r²SCAN+rVV10 predicts that isolated zirconium atom on a free-standing hexagonal BN monolayer with a divacancy (transition state for permeation through the layer) (remark: an electronic state is unsure) has a deformation energy of the sheet of 1.62 eV.
r2SCAN predicts that a Zn atom (bonded to 4 O at 1.92 to 2.15 Å) in amorphous InGaZnO4 quenched at 270 K/ps (sample 5, generated by quenching, no defect introduced) (remark: such values missed their lab check; a learned potential made the glass) has a ⁶⁷Zn C_Q of 13.6 MHz and a quadrupolar asymmetry parameter ηQ of 0.70.
PBE0-D3(BJ) gives the gas-phase reaction Si(OH)(OtBu)3 + NH3 → Si(NH2)(OH)(OtBu)2 + tBuOH (remark: not checked against measurements) an enthalpy change of the reaction at 298 K of 50.4 kJ/mol and a reaction entropy at 298 K and 1 bar of 40 J/(mol K).
DD-PBE0 on HSE06 geometries gives substitutional Cr on the Si site (Cr_Si) in alpha-quartz SiO2 (charge -2, spin 2, about C2 symmetry, nucleus: Si with 4 O at 1.56 to 1.65 Å, 3.11 Å from the atom with the most spin, mean of 2 alike) a Voronoi spin population of the atom of 0.004 electrons.
BEEF-vdW on rev-vdW-DF2 geometries gives an ordered monolayer of the alkyne C12H5F17 (R-C≡CH → RCC* + ½ H2, R = 1H,1H,2H,2H-perfluorodecyl) on bare Mo(110) substrate (coverage 2.38 molecules nm⁻², 1 per surface cell) (remark: not checked against measurements) a per-molecule reaction energy ΔEr (from the uncoated surface and gaseous reactant, ΔEr < 0 favorable) of -3.77 eV and a work function Φ of the uncoated substrate of 4.79 eV.
a collision-limit estimate on PBE0-D3(BJ) predicts that the gas-phase reaction NI3 → NI2 + I (remark: not checked against measurements) has a log10(k∞,max/s⁻¹) at 200 °C of 7.4, a log10(k∞,max/s⁻¹) at 300 °C of 9.0 and a log10(k∞,max/s⁻¹) at 400 °C of 10.2.
CCSD(T)//ωB97X-D3(BJ) gives formation of a rearranged (CH3)2CHNHCH(CH2)CH3⁺ ion via e⁻ + HNiPr2 → (CH3)2CHNHCH(CH2)CH3⁺ + H + 2e⁻ in the gas phase (parent molecule: diisopropylamine) a thermodynamic threshold energy at 0 K of 8.66 eV.
r2SCAN gives a freestanding 0.68 nm (11-20) film of hexagonal Ru (space group P6_3/mmc, no. 194) (thickness 5 ML, temperature 300 K, current direction [1-100]) (remark: not checked against measurements; magnetic here, unlike the bulk, perhaps spuriously; functionals differ widely on its moments) a conductance per unit width in the ballistic limit of 6.07 G₀/nm, a ballistic electrical conductance divided by cross-section area of 0.694 ×10¹⁵ S/m², a ballistic conductance per area normalized to the bulk value of 0.494, a conductivity relative to bulk at the same constant relaxation time of 0.184 and a percentage of ballistic conductance carried by majority-spin electrons of 58 %.